An ordered monolayer of the thiol C18H38S (R-SH → RS* + H*, R = octadecyl, H* on a surface anion) on bare wurtzite ZnO(10-10) (molecules packed at 2.98 per nm², 1 to a cell) was studied in rev-vdW-DF2 (remark: this kind of calculation missed its lab check), where its monolayer thickness d between the uppermost atoms of the uncoated substrate and of the molecules, neglecting H equals 13.5 Å.